Simulation summary

Formula, System, Theory, Remark, Result
H-terminated Si(111) with one H per top-layer Si atom, "etch step (*Si)Si(OH)3 + HF(g) → *SiH + SiF(OH)3(g) (HF breaking the last Si-Si back bond; once the site has reacted with 2 H2O), 1.15 nm² cell", rev-vdW-DF2//r2SCAN+rVV10, r2SCAN+rVV10 missed its lab check on barriers, "barrier height measured from the adsorbed state 1.58 eV; transition-state energy relative to the separated reactants 1.07 eV; Ea,rev (from the adsorbed products) 3.11 eV"
clean TiN(100) surface, "reaction Ru(EtCp)(dmpd) → Ru(EtCp)* + dmpd* (Ru(EtCp)(dmpd) = (2,4-dimethylpentadienyl)(ethylcyclopentadienyl)ruthenium), 1.16 nm² cell", rev-vdW-DF2//r2SCAN+rVV10, not checked against measurements, "energy of the adsorbed products relative to the separated reactants, with surface annealing -0.77 eV"